optB88-vdW gives a Ga_{Ge} center in Mg2Rh5B2Ge (space group No. 127) (1 of 4 replaced) a N(E) within ~0.4 eV of EF of 0.243 states/eV per atom.